DFT results

r²SCAN predicts that Sc3AlN4 (Pm-3m) has a softest optical mode frequency at q = 0 (negative if unstable) of -113.9 cm⁻¹.